wurtzite BeO (space group P63mc), Cr migration by the interstitial mechanism, path: the lowest for long-range travel, charge 0
functional: DFT-HSE06
remark: the supercell may bias an open shell's anisotropy; not checked against measurements
lowest principal value of the elastic dipole difference, saddle point minus orientation-averaged ground state (positive = expansive): -14.1 eV
intermediate principal value of the saddle-point elastic dipole tensor relative to the orientation-averaged ground state (positive = expansive): -0.4 eV
max. principal value of the migration dipole tensor, transition state minus orientational average of the ground state (> 0 for expansion): 21.4 eV

Ta (space group Im-3m), Zn migration by the vacancy mechanism, path: the lowest for long-range travel, on Ta's site, paired with a vacancy of Ta
functional: RPBE
remark: a rival form or path lies close; the same calculation in PBEsol missed its lab check
lowest principal value of the elastic dipole difference, saddle point minus orientation-averaged ground state (positive = expansive): -2.5 eV
intermediate principal value of the saddle-point elastic dipole tensor relative to the orientation-averaged ground state (positive = expansive): 2.0 eV
max. principal value of the migration dipole tensor, transition state minus orientational average of the ground state (> 0 for expansion): 2.5 eV

rutile GeO2 (space group P42/mnm), S migration by the interstitial mechanism, path: the lowest for long-range travel along one line, charge 0
functional: DFT-PBEsol
remark: a rival form or path lies close; not checked against measurements
lowest principal value of the elastic dipole difference, saddle point minus orientation-averaged ground state (positive = expansive): -6.8 eV
intermediate principal value of the saddle-point elastic dipole tensor relative to the orientation-averaged ground state (positive = expansive): -3.1 eV
max. principal value of the migration dipole tensor, transition state minus orientational average of the ground state (> 0 for expansion): 8.0 eV

θ-Al2O3, In hopping between interstitial positions, path: the lowest for long-range travel along one line, charge +1
functional: DFT-PBEsol
remark: a rival form or path lies close; not checked against measurements
lowest principal value of the elastic dipole difference, saddle point minus orientation-averaged ground state (positive = expansive): -26.9 eV
intermediate principal value of the saddle-point elastic dipole tensor relative to the orientation-averaged ground state (positive = expansive): -5.8 eV
max. principal value of the migration dipole tensor, transition state minus orientational average of the ground state (> 0 for expansion): 10.7 eV

fluorite CaF2, migration of the Ga_{Ca}–Va_{Ca} pair, path: the lowest for long-range travel, charge -1
functional: DFT-PBEsol
remark: a rival form or path lies close; not checked against measurements
lowest principal value of the elastic dipole difference, saddle point minus orientation-averaged ground state (positive = expansive): -4.7 eV
intermediate principal value of the saddle-point elastic dipole tensor relative to the orientation-averaged ground state (positive = expansive): 4.9 eV
max. principal value of the migration dipole tensor, transition state minus orientational average of the ground state (> 0 for expansion): 14.1 eV

zinc-blende ZnS (space group F-43m, #216), migration of the Li_{Zn}–Va_{Zn} pair, path: the lowest for long-range travel, charge -3
functional: DFT-HSE06
remark: the pair may not be bound; not checked against measurements
lowest principal value of the elastic dipole difference, saddle point minus orientation-averaged ground state (positive = expansive): -3.7 eV
intermediate principal value of the saddle-point elastic dipole tensor relative to the orientation-averaged ground state (positive = expansive): -0.9 eV
max. principal value of the migration dipole tensor, transition state minus orientational average of the ground state (> 0 for expansion): 2.7 eV